Computed values

When MnTiF6 [P-1] is calculated with HSE06, the maximum phonon frequency at Γ (simulation cell) is 661.9 cm⁻¹ and the largest atomic spin magnetic moment is 4.475 μ_B.
When NbSe2H [R3m] is calculated with r2SCAN+D3(BJ), the maximum phonon frequency at Γ (simulation cell) is 1270 cm⁻¹.
We ran MACE-MPA-0 (machine-learned potential) on RhPb2 [Fm-3m] and found that its maximum phonon frequency at Γ (simulation cell) is 117.4 cm⁻¹.
When ordered Cd0.25Hg0.75Te0.25Se0.75 [Cm] is calculated with LDA, the maximum phonon frequency at Γ (simulation cell) is 190.9 cm⁻¹ and the mixing enthalpy with respect to I-42m CdHg3Se4 and I-42m CdHg3Te4 is 6.006 meV atom⁻¹.
We ran PET-OMAD-S (machine-learned potential) on ordered Hf0.5Zr0.5IrAs [P-4m2] and found that its maximum phonon frequency at Γ (simulation cell) is 235.9 cm⁻¹ and its mixing enthalpy with respect to F-43m ZrIrAs and F-43m HfIrAs is -1.264 meV atom⁻¹.
We ran r²SCAN on ordered Cs2.5Rb0.5Au2I [C2/m] and found that its maximum phonon frequency at Γ (simulation cell) is 89.54 cm⁻¹ and its mixing enthalpy with respect to Immm Cs3Au2I and Immm Rb3Au2I is 0.162 meV atom⁻¹.
We ran PET-MAD-S 1.6 (machine-learned potential) on SnSb2As [Pmm2] and found that its maximum phonon frequency at Γ (simulation cell) is 175.5 cm⁻¹.
We ran optB88-vdW on zinc-blende GaBi [F-43m] (remark: doubtful: the pseudopotential, basis or grid may have caused an error) and found that its maximum phonon frequency at Γ (simulation cell) is 160.0 cm⁻¹.